[LAK on r²SCAN geometries] glassy InGaZnO4, O atom (neighbours In at 2.13 Å (which has 5 O), Ga at 2.17 Å (5 O), In at 2.21 Å (5 O), In at 2.25 Å (6 O); 2.35 Å from the defect) at an O vacancy (charge +2; the missing O was bonded to 3 In and 1 Zn; nearest metals In at 2.2 Å, In at 2.4 Å, Zn at 2.5 Å, In at 2.5 Å and Zn at 3.1 Å) (remark: such values missed their lab check; a learned potential made the glass): NQCC C_Q for ¹⁷O = 3.61 MHz, electric field gradient asymmetry parameter = 0.54
[LDA] perovskite (SrHfO3)_8 containing 4 substitutional Ca at Sr positions, one quasi-random cell, stress-free, space group Pm, pseudocubic axes a ≤ b ≤ c, single domain at 0 K and fixed strain (remark: the same calculation in r2SCAN+rVV10 missed its lab check; the perovskite cell's tilts and polarity may come from its cation order): average static permittivity ⟨εs⟩ = 28.7, static dielectric constant along a = 34.6, zero-frequency dielectric constant for E ∥ b = 27.5, c-axis static κ = 24.0
[RPBE//rev-vdW-DF2] AlCl2I* → AlCl2* + I* on Al/Sc-terminated Al3Sc(111) (remark: this method puts whole depositions too far uphill): reaction energy with each species adsorbed separately = -0.18 eV
[RPBE//rev-vdW-DF2] reaction 7/4 NiSi2(s) + SiH3N(CH3)2(g) → 1/4 Si3N4(s) + 7/4 NiSi(s) + 2 SiC(s) + 9/2 H2(g) (remark: not checked against measurements): reaction energy (electronic) = -0.97 eV, free energy change of the reaction at 200 °C, 1 bar of each gas = -3.18 eV, free energy change of the reaction at 300 °C, 1 bar of each gas = -3.50 eV, free energy change of the reaction at 400 °C, 1 bar of each gas = -3.82 eV
[scalar-relativistic ωB97M-V] isolated Ru⁰–Rh⁰ atom pair, lowest electronic state obtained, classical binary collision, repulsive part of the potential only, energy in the centre-of-mass frame (remark: not checked against measurements): transport cross-section σtr at E = 100 eV = 4.45 Å², transport cross-section σtr at E = 300 eV = 3.01 Å², transport cross-section σtr at E = 1000 eV = 1.79 Å², transport cross-section σtr at E = 3000 eV = 0.981 Å²
[RPBE] H diffusion along the coincidence interface of Ru(0001) with Ti-terminated TiN(111), matched at 16:13 surface cells, rotated by 13.9°, TiN strained by 0.3% and 0.3% (remark: the same calculation in r2SCAN missed its lab check; an idealized interface): excess energy of H on a substitutional site over the most favorable H configuration there = 1.49 eV, energy of the H interstitial relative to the lowest-energy H configuration there = 0.00 eV
[r²SCAN ΔSCF on r²SCAN+rVV10 geometries] bare α-Al2O3(0001), F atom (in F5Mo; bonded to Mo, and to Al of the surface; one of 3 alike) of the adsorbed product of the step MoF6 → MoF5* + F*, coverage 0.73 per nm² (remark: not checked against measurements; the product may have lower forms): initial-state contribution to the fluorine 1s chemical shift from fluorine bonded to molybdenum in MoF6 vapour = -1.63 eV
[r²SCAN+rVV10//rev-vdW-DF2] elementary step Ru(cyclo[CCHCHCHCHCH])(ads) → Ru(ads) + cyclo[CCHCHCHCHCH](ads) on the Ru(10-11) surface (remark: this method puts whole depositions too far uphill): reaction energy with each species adsorbed separately = -0.13 eV